Computed values

With PBEsol, we obtain for HfRu4Pt (F-43m) (on the lattice of HfCo4Pt) (remark: without LO-TO splitting) a maximum zone-center phonon frequency (no LO-TO splitting) of 491 cm⁻¹.
With r²SCAN, we obtain for Mg₂InN (R-3m) an enthalpy of formation of -0.57 eV/atom.
With HSE06, we obtain for chalcopyrite ZnSiP₂ an atomic volume of 19.0 Å^3/atom.
With r2SCAN+D3(BJ), we obtain for CdHgZn₂Se₃Te (P1) (remark: doubtful: it includes the strain energy of another functional's geometry) an enthalpy of formation of -0.58 eV/atom.